## cubic Y2O3 [Ia-3], N on O's site, charge 0, spin 1/2, about C1 symmetry, nucleus: O with 4 Y at 2.25 to 2.34 Å, 2.95 Å from the atom with the most spin
HSE06 results
isotropic ¹⁷O hyperfine constant A_iso: -3.31 MHz
anisotropic part b of the ¹⁷O hyperfine interaction (A∥ = a_iso + 2b): -2.96 MHz
nuclear quadrupole coupling constant of ¹⁷O: -0.60 MHz
quadrupole asymmetry parameter: 0.40
spin-up minus spin-down electron count in the atom's Voronoi cell: 0.016 electrons
PAW-sphere s spin population of the atom: 0.001 electrons

## the reaction CCCC* → CCC* + C* on Al/Sc-terminated Al3Sc(111)
rev-vdW-DF2 results
remark: this method missed its lab check
activation barrier relative to the adsorbed reactant: 1.40 eV

## a-SiO₂ with a surface fluorine concentration of 4.1 at./nm², etch step (*O)SiF3 + HF(g) + HF(g) → *OH + HF(g) + SiF4(g) (HF breaking the last Si-O back bond, with a second HF as the proton's relay; once the site has reacted with 1 HF), Si site with initial Si-F bond lengths of 1.56, 1.57 and 1.57 Å and Si-O of 1.61 Å, cleavage of the 1.61 Å bond, 1.45 nm² surface cell
HSE06-D3(BJ)//r2SCAN+rVV10 results
remark: one edge is a state of the slab's back; one patch of a glass that a learned potential made; one site of one small amorphous model; the surface is metastable, as it has a lower form
calculated electronic band gap of the thin slab prior to the step, with surface states included: 7.62 eV
highest occupied level of the slab relative to the vacuum level before reaction: -9.85 eV
slab conduction band minimum (CBM) including surface states, relative to vacuum, before reaction: -2.23 eV
calculated gap between the highest occupied and lowest unoccupied levels of the thin slab at the TS, including surface states: 7.57 eV
calculated electronic band gap of the thin slab model at the end of the step, including surface states, with any evolved gas removed: 7.54 eV
highest occupied orbital energy ε_HOMO of the slab relative to E_vac (post-step, any volatile product removed): -9.31 eV

## bond scission of adsorbed CHOH that gives COH* and H* on ruthenium (0001)
rev-vdW-DF2 results
remark: the saddle is mainly another motion than the bond's breaking
C-H bond length in the transition state (breaking bond): 1.14 Å
transition-state imaginary-mode wavenumber with immobile slab atoms, sign dropped: 268 cm-1
total net Bader charge of the adsorbed species in the TS geometry: -0.40 e
ZPE(TS) − ZPE(reactant state): -0.06 eV